Computed values

Within HSE06-D3(BJ) on r²SCAN+rVV10 geometries, a free-standing porous h-BN monolayer (one six-atom ring missing, 6 edge atoms capped with one H each) interacting with a single CH4 molecule (remark: r2SCAN+rVV10 missed its lab check on the few such cases measured; partly strain, at r2SCAN+rVV10's lattice constant) is found to have a transition-state energy E_TS for crossing the membrane, relative to the free gas of 2.06 eV and a barrier to pass through the sheet from its deepest physisorption well of 2.19 eV.

one H2 molecule on free-standing graphene with a single C vacancy was studied in RPBE-D3(0) on r²SCAN+rVV10 geometries (remark: r2SCAN+rVV10 missed its lab check on the few such cases measured; one such state, which may not be the lowest), where its energy relative to the free gas (dissociated and chemisorbed) equals -2.92 eV.